When the elementary step CO<sub>2</sub>* → CO* + O* on CO-precovered Mo(110) (7.1 CO/nm²) (supercell area of 1.12 nm²) is calculated with harmonic transition-state theory on r²SCAN+rVV10//rev-vdW-DF2 (remark: the same calculation in rev-vdW-DF2 missed its lab check on clean surfaces' barriers; no saddle, as the path falls straight to the products), the lg(k<sub>fwd</sub>/s⁻¹) at 200 °C is 12.4, the lg(k<sub>fwd</sub>/s⁻¹) at 300 °C is 12.6, the lg(k<sub>fwd</sub>/s⁻¹) at 400 °C is 12.8 and the lg(k<sub>rev</sub>/s⁻¹) at 300 °C, site-normalised, unit coverages is -3.0.
We ran harmonic transition-state theory on r²SCAN+rVV10//rev-vdW-DF2 on the loss of one H atom from adsorbed Ru(C<sub>2</sub>H<sub>5</sub>) to the Ru(0001) surface, leaving Ru(C<sub>2</sub>H<sub>4</sub>)* and H* (remark: the same calculation in rev-vdW-DF2 missed its lab check on barriers; the barrier may be too low, as DFT didn't follow the whole path) and found that its lg(k<sub>fwd</sub>/s⁻¹) at 200 °C is 11.9, its lg(k<sub>fwd</sub>/s⁻¹) at 300 °C is 12.1, its lg(k<sub>fwd</sub>/s⁻¹) at 400 °C is 12.2 and its lg(k<sub>rev</sub>/s⁻¹) at 300 °C, site-normalised, unit coverages is 7.8.